First-principles data

Calculations on the reaction Si-F + H2S → Si-SH + HF of one molecule with one Si-F bond in fluorinated silica glass (SiOF) at 7 at.% F (simulated as Si$_{36}$F$_{8}$O$_{68}$) (at one 1.58 Å bond picked as typical, with the attacked Si bonded to F at 1.58, O at 1.60, O at 1.60 and O at 1.62 Å, and the leaving F to 1 Si, before the molecule comes) with r2SCAN+rVV10 (remark: the glass is a bond-switching model) yield a q$_{Bader}$(attacked Si) of 3.28 e and an AIM charge on the departing fluorine atom of -0.84 e.